[r²SCAN+rVV10] Ge(100)-(2×1), with one H on each dimer atom, band of the umbrella of CH3 bonded to Si (3 modes per cell) at the reacting site after the step Ge-H* + SiMe3(NMe2) → Ge-SiMe3* + HNMe2, 1.3 nm² cell (remark: the product may have lower forms): ω_harm (intensity-weighted mean) = 1257 cm⁻¹, harmonic frequency with H replaced by D = 995 cm⁻¹
[rev-vdW-DF2] AlN(10-10), with one NH2 on each top Al and one H on each top N, band of the N-C stretch of CH3 bonded to N (the 3rd highest in wavenumber of 3 such; 2 modes per cell) at the reacting site after the step N-H* + Hf(NEtMe)4 → N-Hf(NEtMe)3* + HNEtMe, 0.9 nm² cell (remark: the product may have lower forms): ω_harm (intensity-weighted mean) = 972 cm⁻¹
[HSE06 at r²SCAN's lattice] zincblende gallium arsenide, (V_{As}–N_{As}) defect complex, charge -1, C1 symmetry, local vibrational mode: the 2nd highest of 3: harmonic mode frequency ω (64-site supercell, Brillouin zone sampled at one point) = 457 cm⁻¹
[HSE06 at r²SCAN's lattice] β-silicon nitride, (Si_{N}–Hf_{Si}) defect complex, charge +4, Cs symmetry, local vibrational mode: the 3rd highest of 4 found about its light atoms, mostly of atoms other than the defect's Si, in a phonon gap (remark: its lab check passed, but had no case like this; further local modes may be missing; may lie within the host's longitudinal optical band): harmonic frequency ω = 773 cm⁻¹
[r2SCAN meta-GGA] diamond cubic Si (space group Fd-3m), C on Si's site next to a vacancy of Si, charge -2, C1 but nearly Cs symmetry, local vibrational mode: the highest of 2 (remark: the ground state's spin is unsure): harmonic frequency ω = 784 cm⁻¹, harmonic mode frequency ω (64-site supercell, Brillouin zone sampled at one point) = 774 cm⁻¹, ω_harm (¹²C → ¹³C at the defect's C) = 759 cm⁻¹
[r2SCAN meta-GGA] wurtzite GaN (space group P63mc), Cd on Ga's site next to interstitial H, charge 0, Cs symmetry, local vibrational mode: the 4th highest of 4, mostly of atoms other than the defect's H, in a phonon gap (remark: its lab check passed, but had no case like this): harmonic frequency ω = 407 cm⁻¹, wavenumber ν̃ in the harmonic approximation for ²H on the defect's H site = 397 cm⁻¹, harmonic vibrational frequency with one ¹⁴N atom 1.02 Å from the defect's H replaced by ¹⁵N = 396 cm⁻¹
[rev-vdW-DF2] amorphous HfO2 surface with 6.7 OH groups per nm², band of the O-H stretch of OH bonded to two Hf (the 3rd highest in wavenumber of 3 such; one mode per cell), 1.2 nm² cell (remark: such values missed their lab check in r2SCAN+rVV10; one small patch, and a learned potential made the glass): harmonic frequency ω = 3627 cm⁻¹
[RPBE at r²SCAN's lattice] C-type yttrium oxide, (N_{O}–Ge_{Y}) defect complex, charge +4, C1 symmetry, local vibrational mode: the 3rd highest of 4 found about its light atoms (remark: its lab check passed, but had no case like this): harmonic frequency ω = 649 cm⁻¹
[GGA-PBEsol] Q³ α-cristobalite SiO2(101) surface (4.9 SiOH nm⁻²), band of the C-C stretch of CH bonded to two C and Hf (mixed with the bend of CH bonded to two C and Hf; C-C stretch of CH3 bonded to C; the 3rd highest in wavenumber of 3 such; 2 modes per cell) at the reacting site after the step O-H* + Hf(MeCp)2Me(OMe) → O-Hf(MeCp)2(OMe)* + CH4, 1.6 nm² cell (remark: such values missed their lab check in r2SCAN+rVV10; the product may have lower forms): ω_harm (intensity-weighted mean) = 1247 cm⁻¹
[ωB97X-D3(BJ)] gaseous AlHFCl, name: chlorofluorohydridoaluminium: harmonic frequency 1 of 6 (lowest to highest) = 212 cm⁻¹, harmonic frequency 2 of 6 (lowest to highest) = 479 cm⁻¹, harmonic frequency 3 of 6 (lowest to highest) = 537 cm⁻¹, harmonic frequency 4 of 6 (lowest to highest) = 666 cm⁻¹, harmonic frequency 5 of 6 (lowest to highest) = 862 cm⁻¹, harmonic frequency 6 of 6 (lowest to highest) = 2047 cm⁻¹
[PBEsol at r²SCAN's lattice] α-alumina (space group R-3c, #167), N_{i} center, charge 0, C1 symmetry, local vibrational mode: the only one found about its light atoms, mainly a stretch of O-N (remark: its lab check passed, but had no case like this): harmonic frequency ω = 1284 cm⁻¹
[HSE06 at r²SCAN's lattice] m-zirconia, (Si_{Zr}–C_{O}) defect complex, charge +4, at a 3-fold site of O, C1 symmetry, local vibrational mode: the highest of 3, mainly a stretch of O-C (remark: its lab check passed, but had no case like this): harmonic frequency ω = 1575 cm⁻¹
[r²SCAN+rVV10] amorphous Ta2O5 surface with 4.7 OH groups per nm², band of the O-H stretch of hydrogen-bonded OH bonded to Ta (one mode per cell), 1.3 nm² cell (remark: such values missed their lab check in r2SCAN+rVV10; one small patch, and a learned potential made the glass): harmonic frequency ω = 3485 cm⁻¹, harmonic frequency with H replaced by D = 2539 cm⁻¹
[ωB97X-D3(BJ)] gaseous TaF2⁻, triplet, anion of: tantalum difluoride (remark: a ground state's spin is unsure): harmonic frequency 1 of 4 (lowest to highest) = 90 cm⁻¹, harmonic frequency 2 of 4 (lowest to highest) = 91 cm⁻¹, harmonic frequency 3 of 4 (lowest to highest) = 572 cm⁻¹, harmonic frequency 4 of 4 (lowest to highest) = 602 cm⁻¹
[rev-vdW-DF2] 4H-SiC(0001), with one OH on each top Si atom, band of the O-H stretch of weakly hydrogen-bonded OH bonded to Si (one mode per cell) at the reacting site after the step O-H* + SiMe3(NMe2) → O-SiMe3* + HNMe2, 1.0 nm² cell (remark: an idealized termination; the product may have lower forms): harmonic frequency ω = 3541 cm⁻¹